First-principles data

formula & symmetry & system & method & remark & result \\
\hline
amorphous In-Ga-O with In:Ga = 2:1 & - & Ga atom (bonded to 4 O; 3.99 Å from the defect) at interstitial H (charge -1; as H on metal; nearest metals Ga at 1.7 Å, In at 1.9 Å, In at 2.9 Å, In at 3.2 Å and Ga at 3.6 Å) & LAK on r2SCAN geometries & such values missed their lab check; a learned potential made the glass; usually not the lowest form at this charge & ⁷¹Ga NMR quadrupolar coupling parameter C_Q 13.2 MHz \\
Al_Si near the Si3N4/Al0.25Ga0.75N polar-face interfaces & - & 0.8 Å into the amorphous Si3N4 from interface 2, the N face, (000-1), of Al0.25Ga0.75N against Si3N4, at a site bonded to 4 N & hybrid DFT (HSE06) & one site in one model; shallow levels aren't counted & energetically favoured charge state with EF at the top of the Al0.25Ga0.75N valence band 0.00 e; thermodynamically stable charge state at EF = E_CBM in Al0.25Ga0.75N -1 e \\
bare NiSi(010), in the setting Pnma, whose b is the shortest axis & - & Cl atom (bonded to Al, and to Ni of the surface) of intact adsorbed AlMeCl2, coverage 0.89 per nm² & r2SCAN ΔSCF on r2SCAN+rVV10 geometries & not checked against measurements; the thin slab distorts; the surface is metastable, as it has a lower form; at best metastable, as a reacted form is lower & core-level Cl 2p3/2 binding-energy shift (relative to Cl bonded to Al in gaseous AlMeCl2, after adding the adsorbate-free surface's work function) -2.22 eV; initial-state part of the Cl 2p3/2 shift (relative to Cl bonded to Al in gaseous AlMeCl2, after adding the adsorbate-free surface's work function) 0.43 eV; final-state (screening) part of the Cl 2p3/2 shift (relative to Cl bonded to Al in gaseous AlMeCl2, after adding the adsorbate-free surface's work function) -2.65 eV \\
alpha-MoO3 & Pnma & Se on O's site, on the 4c site with 1 Mo neighbours at a mean 1.67 Å & DD-RSH-CAM & this charge state isn't settled & distance between Se and its nearest neighbor O in the +6 charge state 1.65 Å; displacement of Se from the lattice site in charge state +6 1.27 Å; distance between Se and its nearest neighbor O in the +3 charge state 1.75 Å; displacement of Se from the lattice site in charge state +3 0.73 Å; distance between Se and its nearest neighbor O in the +2 charge state 1.74 Å; displacement of Se from the lattice site in charge state +2 0.61 Å \\
alpha-quartz silicon dioxide & - & (Cu_i + S_O) complex, in its lowest form at each charge & DD-r2SCAN & not checked against measurements & relaxation volume for q = +1, EF at the VBM 29.3 Å^3; relaxation volume in charge state +1 with the Fermi level at the conduction band minimum 49.9 Å^3; slope of defect formation energy vs. (001) biaxial tensile strain, charge state +1, Fermi level at VBM -128 meV/%; rate of change of the formation energy with uniaxial-stress tensile strain along [100], q = +1, Fermi energy at the valence band edge, lowest value over orientations -63 meV/%; maximum strain derivative of the defect formation energy over orientations, uniaxial tension along [100], charge state +1, Fermi level at the VBM -49 meV/% \\
HfSiO4 & I41/amd & Si on Hf's site next to interstitial H, charge +2, spin 1/2, about C1 symmetry, nucleus: O with 1 Si at 1.67 Å and 1 Hf at 2.15 Å, with the most spin & PBEsol on HSE06 geometries & - & Fermi contact hyperfine coupling a_iso of ¹⁷O -21.9 MHz; anisotropic ¹⁷O hyperfine coupling constant b (A∥ = a + 2b) -77.4 MHz; oxygen-17 quadrupole coupling constant (QCC) -7.32 MHz; ∫(ρ↑ − ρ↓) dV over the atom's Voronoi cell 0.506 electrons \\
S diffusion along the Σ3 (112)[1-10] symmetric tilt grain boundary in bcc Mo & - & - & RPBE & the same calculation in r2SCAN missed its lab check & segregation energy from the energetically most favorable site in bulk molybdenum (negative if exothermic) -0.54 eV \\
sinoite (disilicon dinitride oxide) & - & Co_Si defect, charge -1, spin 2, about C1 symmetry, nucleus: Si with 1 O at 1.63 Å and 3 N at 1.68 to 1.74 Å, 3.06 Å from the atom with the most spin & hybrid DFT (HSE06) & - & ∫(ρ↑ − ρ↓) dV over the atom's Voronoi cell 0.013 electrons; spin-up minus spin-down s occupation in the atom's PAW sphere 0.001 electrons; integrated p spin density inside the atomic PAW sphere 0.004 electrons; atomic d spin population ρd (PAW sphere) 0.005 electrons \\